crystal, space group, functional, remark, energy of mixing from AlCo2Ni and AlRh2Ni in the P4/mmm structure [meV/atom]
Ni₂RhCo₃Al₂, "Fmmm, orthorhombic", GGA-PBEsol, doubtful: the cell and its end members may not have kept one structure, 37.47